First-principles data

| formula | symmetry | case | theory | remark | isotropic component of the ¹⁷⁷Hf hyperfine tensor [MHz] | axial hyperfine constant b of hafnium-177 with A∥ = a + 2b [MHz] |
|---|---|---|---|---|---|---|
| monoclinic HfO2 | P21/c | Mn on Hf's site, charge +2, spin 5/2, about C1 symmetry, nucleus: Hf with 7 O at 2.02 to 2.29 Å, 3.89 Å from the atom with the most spin | r²SCAN on HSE06 geometries | hardly checked against measurements for such a metal; the isotropic part lacks core polarization | -5.25 | 0.18 |